Relaxed structures from a DFT study of PH3 adsorbed on bare β-Si3N4(10-10)

They can include metastable forms and reference structures, such as a clean host or a free molecule. Learned potentials proposed many of the starting structures, and made any amorphous part.

A slab (H15N48PSi36), relaxed in r2SCAN+rVV10 with the first 48 atoms held:
100
Lattice="11.5584 0 0 -1.5723 11.451 0 0 0 23" pbc="T T F"
H 10.957 0.417 5
H 8.768 2.325 5
H 6.58 4.234 5
H 4.391 6.143 5
H 2.203 8.051 5
H 0.014 9.96 5
H 4.838 0.961 6.159
H 2.649 2.869 6.159
H 0.461 4.778 6.159
H 9.831 6.686 6.159
H 7.642 8.595 6.159
H 5.454 10.504 6.159
Si 10.872 0.317 6.477
Si 8.683 2.225 6.477
Si 6.495 4.134 6.477
Si 4.306 6.042 6.477
Si 2.118 7.951 6.477
Si -0.071 9.859 6.477
N 5.232 0.477 6.955
N 9.247 0.663 6.975
N 3.044 2.386 6.955
N 7.058 2.571 6.975
N 0.855 4.294 6.955
N 4.87 4.48 6.975
N 10.225 6.203 6.955
N 2.681 6.388 6.975
N 8.037 8.111 6.955
N 0.493 8.297 6.975
N 5.848 10.02 6.955
N 9.863 10.205 6.975
N 0.355 1.511 7.179
N 9.725 3.42 7.179
N 7.536 5.328 7.179
N 5.348 7.237 7.179
N 3.159 9.145 7.179
N 0.971 11.054 7.179
Si 1.998 1.187 7.629
Si -0.191 3.095 7.629
Si 9.18 5.003 7.629
Si 6.991 6.912 7.629
Si 4.803 8.82 7.629
Si 2.614 10.729 7.629
Si 6.138 1.516 7.997
Si 3.95 3.425 7.997
Si 1.761 5.333 7.997
Si -0.427 7.242 7.997
Si 8.943 9.15 7.997
Si 6.754 11.059 7.997
N 7.272 0.604 8.904
N 5.061 2.512 8.902
N 2.892 4.416 8.9
N 0.688 6.332 8.906
N 10.085 8.245 8.902
N 7.874 10.157 8.904
N 7.17 7.09 9.346
N -0.038 3.246 9.363
N 2.769 10.879 9.363
N 1.976 1.14 9.473
N 9.149 4.95 9.472
N 4.775 8.765 9.472
Si 3.475 0.568 10.401
Si 1.205 2.546 10.401
Si 10.646 4.383 10.401
Si 8.355 6.353 10.402
Si 6.274 8.169 10.401
Si 4.009 10.17 10.401
Si 7.383 0.764 10.648
Si 5.217 2.668 10.644
Si 3.031 4.577 10.642
Si 10.187 8.387 10.647
Si 8.018 10.276 10.649
Si 0.847 6.461 10.65
Si 8.078 3.752 10.804
Si 3.728 7.545 10.803
Si -0.669 11.367 10.823
N 6.977 2.482 10.866
N 2.607 6.294 10.866
N 9.781 10.109 10.87
N 9.101 0.492 11.009
N 4.734 4.319 11.007
N 0.349 8.125 11.009
Si 10.162 1.701 11.278
Si 1.414 9.331 11.279
N 0.222 1.373 11.361
N 4.281 1.561 11.381
N 9.613 3.255 11.354
N 2.078 3.484 11.378
N 7.392 5.19 11.354
N -0.101 5.37 11.384
N 5.248 7.059 11.352
N 9.249 7.284 11.374
N 3.029 8.997 11.356
N 7.07 9.181 11.377
N 0.869 10.889 11.359
N 4.875 11.112 11.381
Si 5.755 5.479 11.616
P 5.526 5.21 13.933
H 5.859 3.927 14.396
H 4.211 5.368 14.402
H 6.271 6.059 14.768

A slab (H15N48PSi36), relaxed in r2SCAN+rVV10 with the first 48 atoms held:
100
Lattice="11.5584 0 0 -1.5723 11.451 0 0 0 23" pbc="T T F"
H 10.957 0.417 5
H 8.768 2.325 5
H 6.58 4.234 5
H 4.391 6.143 5
H 2.203 8.051 5
H 0.014 9.96 5
H 4.838 0.961 6.159
H 2.649 2.869 6.159
H 0.461 4.778 6.159
H 9.831 6.686 6.159
H 7.642 8.595 6.159
H 5.454 10.504 6.159
Si 10.872 0.317 6.477
Si 8.683 2.225 6.477
Si 6.495 4.134 6.477
Si 4.306 6.042 6.477
Si 2.118 7.951 6.477
Si -0.071 9.859 6.477
N 5.232 0.477 6.955
N 9.247 0.663 6.975
N 3.044 2.386 6.955
N 7.058 2.571 6.975
N 0.855 4.294 6.955
N 4.87 4.48 6.975
N 10.225 6.203 6.955
N 2.681 6.388 6.975
N 8.037 8.111 6.955
N 0.493 8.297 6.975
N 5.848 10.02 6.955
N 9.863 10.205 6.975
N 0.355 1.511 7.179
N 9.725 3.42 7.179
N 7.536 5.328 7.179
N 5.348 7.237 7.179
N 3.159 9.145 7.179
N 0.971 11.054 7.179
Si 1.998 1.187 7.629
Si -0.191 3.095 7.629
Si 9.18 5.003 7.629
Si 6.991 6.912 7.629
Si 4.803 8.82 7.629
Si 2.614 10.729 7.629
Si 6.138 1.516 7.997
Si 3.95 3.425 7.997
Si 1.761 5.333 7.997
Si -0.427 7.242 7.997
Si 8.943 9.15 7.997
Si 6.754 11.059 7.997
N 7.268 0.599 8.9
N 5.065 2.515 8.905
N 2.903 4.427 8.902
N 0.693 6.34 8.904
N 10.077 8.238 8.903
N 7.865 10.145 8.902
N -0.012 3.273 9.346
N 7.146 7.062 9.363
N 2.766 10.88 9.363
N 1.967 1.133 9.473
N 9.153 4.947 9.473
N 4.781 8.774 9.473
Si 3.465 0.566 10.401
Si 1.173 2.536 10.403
Si 10.651 4.351 10.402
Si 8.387 6.353 10.401
Si 6.281 8.203 10.4
Si 4.01 10.18 10.402
Si 7.408 0.76 10.641
Si 5.224 2.644 10.65
Si 3.006 4.57 10.646
Si 0.836 6.459 10.649
Si 10.188 8.398 10.648
Si 8.022 10.303 10.643
Si 8.106 3.728 10.803
Si 3.708 7.55 10.823
Si -0.676 11.387 10.804
N 6.984 2.477 10.865
N 2.6 6.292 10.87
N 9.782 10.117 10.865
N 9.111 0.503 11.006
N 4.726 4.308 11.008
N 0.347 8.127 11.009
Si 5.791 5.514 11.277
Si 1.408 9.336 11.279
N 0.211 1.374 11.357
N 4.276 1.553 11.383
N 9.625 3.243 11.354
N 2.068 3.467 11.374
N 7.406 5.18 11.354
N -0.111 5.365 11.377
N 5.246 7.072 11.357
N 9.252 7.295 11.38
N 3.027 9.007 11.361
N 7.087 9.196 11.38
N 0.859 10.89 11.354
N 4.883 11.119 11.378
Si 10.132 1.662 11.619
P 9.892 1.386 13.933
H 10.211 0.098 14.393
H 8.575 1.553 14.392
H 10.637 2.224 14.78

A slab (H15N48PSi36), relaxed in r2SCAN+rVV10 with the first 48 atoms held:
100
Lattice="11.5584 0 0 -1.5723 11.451 0 0 0 23" pbc="T T F"
H 10.957 0.417 5
H 8.768 2.325 5
H 6.58 4.234 5
H 4.391 6.143 5
H 2.203 8.051 5
H 0.014 9.96 5
H 4.838 0.961 6.159
H 2.649 2.869 6.159
H 0.461 4.778 6.159
H 9.831 6.686 6.159
H 7.642 8.595 6.159
H 5.454 10.504 6.159
Si 10.872 0.317 6.477
Si 8.683 2.225 6.477
Si 6.495 4.134 6.477
Si 4.306 6.042 6.477
Si 2.118 7.951 6.477
Si -0.071 9.859 6.477
N 5.232 0.477 6.955
N 9.247 0.663 6.975
N 3.044 2.386 6.955
N 7.058 2.571 6.975
N 0.855 4.294 6.955
N 4.87 4.48 6.975
N 10.225 6.203 6.955
N 2.681 6.388 6.975
N 8.037 8.111 6.955
N 0.493 8.297 6.975
N 5.848 10.02 6.955
N 9.863 10.205 6.975
N 0.355 1.511 7.179
N 9.725 3.42 7.179
N 7.536 5.328 7.179
N 5.348 7.237 7.179
N 3.159 9.145 7.179
N 0.971 11.054 7.179
Si 1.998 1.187 7.629
Si -0.191 3.095 7.629
Si 9.18 5.003 7.629
Si 6.991 6.912 7.629
Si 4.803 8.82 7.629
Si 2.614 10.729 7.629
Si 6.138 1.516 7.997
Si 3.95 3.425 7.997
Si 1.761 5.333 7.997
Si -0.427 7.242 7.997
Si 8.943 9.15 7.997
Si 6.754 11.059 7.997
N 7.272 0.604 8.904
N 5.061 2.511 8.902
N 2.892 4.416 8.9
N 0.688 6.332 8.905
N 10.085 8.245 8.902
N 7.874 10.158 8.904
N 7.169 7.09 9.346
N -0.038 3.246 9.363
N 2.769 10.879 9.363
N 1.976 1.141 9.473
N 9.149 4.95 9.473
N 4.776 8.764 9.473
Si 3.475 0.569 10.401
Si 1.205 2.546 10.402
Si 10.646 4.383 10.401
Si 8.355 6.353 10.403
Si 6.274 8.168 10.402
Si 4.01 10.17 10.401
Si 7.383 0.764 10.648
Si 5.217 2.668 10.643
Si 3.031 4.577 10.641
Si 10.187 8.387 10.647
Si 8.018 10.276 10.649
Si 0.847 6.461 10.65
Si 8.078 3.752 10.804
Si 3.728 7.545 10.804
Si -0.669 11.367 10.823
N 6.977 2.482 10.866
N 2.607 6.294 10.865
N 9.781 10.109 10.87
N 9.101 0.492 11.009
N 4.734 4.32 11.004
N 0.349 8.125 11.009
Si 10.162 1.702 11.279
Si 1.414 9.331 11.277
N 0.222 1.373 11.362
N 4.281 1.562 11.381
N 9.613 3.255 11.354
N 2.079 3.485 11.378
N 7.392 5.19 11.356
N -0.101 5.369 11.384
N 5.248 7.06 11.353
N 9.25 7.284 11.374
N 3.029 8.997 11.355
N 7.07 9.182 11.377
N 0.869 10.889 11.358
N 4.875 11.112 11.381
Si 5.755 5.479 11.617
P 5.49 5.174 13.925
H 5.83 3.884 14.364
H 4.16 5.298 14.358
H 6.197 6.011 14.805

A slab (H15N48PSi36), relaxed in r2SCAN+rVV10 with the first 48 atoms held:
100
Lattice="11.5584 0 0 -1.5723 11.451 0 0 0 23" pbc="T T F"
H 10.957 0.417 5
H 8.768 2.325 5
H 6.58 4.234 5
H 4.391 6.143 5
H 2.203 8.051 5
H 0.014 9.96 5
H 4.838 0.961 6.159
H 2.649 2.869 6.159
H 0.461 4.778 6.159
H 9.831 6.686 6.159
H 7.642 8.595 6.159
H 5.454 10.504 6.159
Si 10.872 0.317 6.477
Si 8.683 2.225 6.477
Si 6.495 4.134 6.477
Si 4.306 6.042 6.477
Si 2.118 7.951 6.477
Si -0.071 9.859 6.477
N 5.232 0.477 6.955
N 9.247 0.663 6.975
N 3.044 2.386 6.955
N 7.058 2.571 6.975
N 0.855 4.294 6.955
N 4.87 4.48 6.975
N 10.225 6.203 6.955
N 2.681 6.388 6.975
N 8.037 8.111 6.955
N 0.493 8.297 6.975
N 5.848 10.02 6.955
N 9.863 10.205 6.975
N 0.355 1.511 7.179
N 9.725 3.42 7.179
N 7.536 5.328 7.179
N 5.348 7.237 7.179
N 3.159 9.145 7.179
N 0.971 11.054 7.179
Si 1.998 1.187 7.629
Si -0.191 3.095 7.629
Si 9.18 5.003 7.629
Si 6.991 6.912 7.629
Si 4.803 8.82 7.629
Si 2.614 10.729 7.629
Si 6.138 1.516 7.997
Si 3.95 3.425 7.997
Si 1.761 5.333 7.997
Si -0.427 7.242 7.997
Si 8.943 9.15 7.997
Si 6.754 11.059 7.997
N 7.259 0.587 8.926
N 5.07 2.518 8.924
N 2.901 4.437 8.936
N 0.678 6.314 8.926
N 10.057 8.225 8.924
N 7.887 10.164 8.935
N 2.756 10.862 9.343
N 2.143 1.29 9.371
N -0.058 3.187 9.36
N 7.085 7.034 9.363
N 4.917 8.956 9.369
N 9.098 4.892 9.472
Si 3.328 0.434 10.345
Si 1.203 2.422 10.338
Si 6.158 8.174 10.346
Si 3.871 9.98 10.306
Si 10.625 4.316 10.39
Si 8.319 6.321 10.393
Si 7.383 0.757 10.619
Si 5.178 2.601 10.644
Si 2.916 4.479 10.701
Si 0.743 6.471 10.71
Si 10.208 8.298 10.705
Si 7.941 10.174 10.699
Si 8.055 3.702 10.778
N 6.933 2.426 10.91
N 9.021 0.411 11.085
N 4.65 4.212 11.087
N 2.468 6.145 11.081
N 0.33 8.108 11.065
N 9.647 9.959 11.074
Si 10.113 1.625 11.246
Si 5.715 5.444 11.247
Si 3.509 7.398 11.234
Si -0.791 11.149 11.194
N 0.163 1.258 11.279
N 9.57 3.175 11.319
N 7.329 5.128 11.323
N 5.14 6.994 11.288
N 0.801 10.818 11.341
N 4.701 11.133 11.345
N 4.352 1.342 11.368
N 2.061 3.294 11.396
N -0.164 5.298 11.386
N 9.178 7.232 11.382
N 2.986 8.945 11.375
N 6.884 9.166 11.397
Si 1.253 9.179 12.179
P 5.395 0.248 12.683
H 2.582 11.143 13.06
H 5.737 1.478 13.264
H 4.571 10.927 13.63
